First-principles data

AgCdInS3 in Cm by r2SCAN+rVV10 → density 4.86 g/cm³, energy above competing phases 20 meV/atom, cohesive energy 3.34 eV/atom
Cs$_{3}$GeSe$_{3}$ in C2/c by r2SCAN+rVV10 → density 4.56 g/cm³, energy above competing phases -22 meV/atom, cohesive energy 3.28 eV/atom
GaZn$_{2}$Ti$_{3}$ in Cmmm by DFT-PBEsol → density 6.39 g/cm³, energy above competing phases -1 meV/atom, states at Fermi level 0.97 per eV per atom
Na$_{2}$TeO$_{4}$ in Pbcn by r2SCAN+rVV10 → density 4.40 g/cm³, energy above competing phases -17 meV/atom, cohesive energy 3.91 eV/atom; vs lab value: density = 4.28 g/cm³ (orthorhombic, measured density)
Al$_{3}$Pd$_{4}$ in R$\bar{3}$ by DFT-r2SCAN → density 8.40 g/cm³, energy above competing phases 51 meV/atom, cohesive energy 4.72 eV/atom, states at Fermi level 0.35 per eV per atom
Co$_{3}$FeB$_{4}$ in Pm by DFT-r2SCAN → density 7.46 g/cm³, energy above competing phases 26 meV/atom, cohesive energy 5.71 eV/atom, states at Fermi level 0.27 per eV per atom
Sm2MgSe4 in Fd-3m by DFT-r2SCAN → density 5.17 g/cm³, energy above competing phases 37 meV/atom
Sr6Ru3O14 in P3 by DFT-r2SCAN → density 4.90 g/cm³, energy above competing phases 99 meV/atom, cohesive energy 5.19 eV/atom
AlGa$_{3}$P$_{4}$ in I$\bar{4}$2m by DFT-r2SCAN → density 3.67 g/cm³, energy above competing phases 3 meV/atom, cohesive energy 3.78 eV/atom
cubic NiP2 in Pa-3 by DFT-r2SCAN → density 4.98 g/cm³, energy above competing phases 10 meV/atom, cohesive energy 4.23 eV/atom, states at Fermi level 0.06 per eV per atom; vs lab value: density = 4.7 g/cm³ (pyrite)
PtNb$_{2}$Te$_{6}$ in C2/m by vdW-DF-cx → density 8.11 g/cm³, energy above competing phases 49 meV/atom, states at Fermi level 0.21 per eV per atom
NiAs-type BiNi by DFT-PBEsol → density 11.79 g/cm³, energy above competing phases 4 meV/atom, states at Fermi level 0.65 per eV per atom
Mg17Al12 in I-43m by DFT-r2SCAN → density 2.15 g/cm³, energy above competing phases 2 meV/atom, cohesive energy 2.51 eV/atom, states at Fermi level 0.34 per eV per atom
Hf23VN12 in Pmm2, no spin by DFT-r2SCAN → density 13.15 g/cm³, cohesive energy 7.11 eV/atom, states at Fermi level 0.431 per eV per atom
AlNi$_{2}$CoSi$_{5}$ in C2/c by DFT-r2SCAN → density 4.87 g/cm³, energy above competing phases 15 meV/atom, cohesive energy 5.00 eV/atom, states at Fermi level 0.20 per eV per atom
V$_{16}$SnSi$_{7}$O$_{56}$ in R$\bar{3}$ by DFT-r2SCAN → density 3.07 g/cm³, energy above competing phases 52 meV/atom, cohesive energy 5.92 eV/atom
kesterite-type ZnCu$_{2}$SiSe$_{4}$ by r2SCAN+rVV10 → density 5.34 g/cm³, energy above competing phases -2 meV/atom, cohesive energy 3.68 eV/atom; vs lab value: ZnCu2SiSe4 (orthorhombic, Pmn21): density = 5.22 g/cm³ (experimental density)
AgO2 in P42/mnm by DFT-r2SCAN → density 6.69 g/cm³, cohesive energy 2.58 eV/atom, states at Fermi level 0.351 per eV per atom
K3NbSe4 in Pnma by r2SCAN+rVV10 → density 3.43 g/cm³, energy above competing phases -99 meV/atom, cohesive energy 3.86 eV/atom
NiSc$_{2}$P in Amm2 by DFT-r2SCAN → density 4.47 g/cm³, energy above competing phases -15 meV/atom, cohesive energy 5.12 eV/atom, states at Fermi level 0.48 per eV per atom
Sr$_{7}$Ag$_{8}$MgAs$_{8}$O$_{32}$ in Cm by DFT-HSE06 → density 5.23 g/cm³, energy above competing phases 21 meV/atom
Al$_{3}$BC in P6$_{3}$cm by DFT-r2SCAN → density 2.87 g/cm³, energy above competing phases -81 meV/atom, cohesive energy 5.12 eV/atom
Cu$_{2}$GeSe$_{2}$S in Imm2 by DFT-r2SCAN → density 5.27 g/cm³, energy above competing phases 33 meV/atom, cohesive energy 3.59 eV/atom, states at Fermi level 0.15 per eV per atom
Cd11Zn4IrTe16 in I-42m by r2SCAN+rVV10 → density 5.98 g/cm³, energy above competing phases 86 meV/atom, cohesive energy 2.58 eV/atom